DFT results

Calculations on Zr3Si3N8 (space group P-6) with TPSS yield a calculated VBM–CBM gap of 2.18 eV.

Calculations on rocksalt LiH with PBEsol yield a calculated VBM–CBM gap of 2.73 eV.

With HSE06@PBE, we obtain for SnSi5C6 (space group P3m1) (10 GPa) a calculated VBM–CBM gap of 1.63 eV.

With HSE06@PBE, we obtain for γ-Zn3P2O8 (space group P21/c) (+2% uniaxial strain along [010], other dimensions held) a calculated VBM–CBM gap of 5.62 eV.